First-principles data

| Formula | Symmetry | Theory | O rms displacement from equilibrium along a, ⟨u_a²⟩^(1/2), at 298 K [Å] | rms displacement of O along the b axis at 298 K [Å] | 298 K rms displacement ⟨u_c²⟩^(1/2) of oxygen atoms [Å] |
|---|---|---|---|---|---|
| orthorhombic YScO$_{3}$ | Ibca, No. 73 | DFT (r2SCAN) | 0.074 | 0.074 | 0.073 |